First-principles data

We ran MS0 on O-site N (site 1 of 6) in CoI2O6 [P21] (1 out of 24) (remark: doubtful: it includes the strain energy of another functional's geometry) and found that its energy of substitution is 4.30 eV.
When MgZn2HgSSe3 [Pm] is calculated with PBEsol, the mass density is 5.405 g/cm^3, the average nearest-neighbor distance ⟨dNN⟩ is 2.436 Å, the unit-cell edge length a is 6.691 Å, the b is 4.046 Å, the c-axis lattice parameter is 7.088 Å and the lattice angle β of the conventional cell is 90.20 deg.
We ran HSE06 on the (100) surface of Mg3MnO4 [I4/mmm] (d_slab = 6.4 Å) (remark: not the ground state) and found that its specific surface energy is 0.85 J/m2.
We ran optB86b-vdW on a neutral vanadium monovacancy in Ta3VN4 [P-6m2] (32-site supercell, all Δμ = 0 relative to the elemental phases) (remark: doubtful: it includes the strain energy of another functional's geometry) and found that its ΔEf is 4.28 eV.